First-principles data

wurtzite-phase GaN(0001) layer between two tantalum (110) contacts held at the same potential, 8 cation planes thick, bcc Ta strained to fit the film, single domain, at the interface that the polarization points toward by r²SCAN+rVV10 (remark: not checked against measurements; an interface reacted; the film reconstructed here) -> N<sub>contacts</sub>/A for N(film)–Ta(electrode) 29.7 per nm², min. contact length (film N to electrode Ta) 2.00 Å, interatomic distance averaged over N(film)···Ta(electrode) contacts 2.17 Å, N<sub>contacts</sub>/A for Ga(film)–Ta(electrode) 22.8 per nm², min. contact length (film Ga to electrode Ta) 2.71 Å, interatomic distance averaged over Ga(film)···Ta(electrode) contacts 3.00 Å